Ni₅Co₂V₂ [P1̄, No. 2] by r2SCAN -> nearest neighbours (V–Co) 2.42 Å, nearest neighbours (Co–Ni) 2.45 Å, nearest neighbours (V–Ni) 2.45 Å